crystal	symmetry	system	functional	conduction band minimum below the vacuum level [eV]
ordered Ge₀.₇₅Si₀.₂₅	Pmc2₁, no. 26	(010)-oriented surface, 20.6 Å film with H-terminated surfaces	PBEsol	3.8
Mg2Cd3S4Te	R3m	(11-20) surface, 8.3 Å film	optB88-vdW	3.9
NaAg₂Cl₃	I4/mmm, no. 139	(110)-oriented surface, 11.0-Å-thick slab	r2SCAN+rVV10	3.4
BaPdCl₄	Pbcn, no. 60	(010)-oriented surface, 6.2-Å-thick slab	r2SCAN+D3(BJ)	4.2
LiLa₂O₃H	Immm, no. 71	(010)-oriented surface, 9.3-Å-thick slab	BLYP	1.5
SnGeSiO6	P312	(11-20) surface, 4.8 Å film	PBEsol	6.1
HgZn₂S₃	Fdd2, no. 43	(010)-oriented surface, 11.7-Å-thick slab	HSE06	4.0
Cd3Hg2S2Te3	R3m	(11-20) surface, 8.8 Å film	HISS	4.0
Cd₃STe₂	P3m1, no. 156	(11-20)-oriented surface, 4.4-Å-thick slab	PBEsol	3.5
Ag₂TlAsS₄	I222, no. 23	(010)-oriented surface, 10.2-Å-thick slab	HISS	3.8
SrHN	Cmcm	(001) surface, 8.1 Å film	optB88-vdW	1.7
ordered PtS₁.₅Se₀.₅	-	nanosheet	WC	4.5